We ran a constant relaxation time in r²SCAN with spin-orbit coupling on BBeNb2P (P-6m2, #187) (temperature: 300) and found that its Seebeck coefficient without doping at 300 K is -5 μV/K.
We ran a constant relaxation time in r²SCAN with spin-orbit coupling on zincblende HgO (temperature: 300) and found that its Seebeck coefficient without doping at 300 K is -15 μV/K.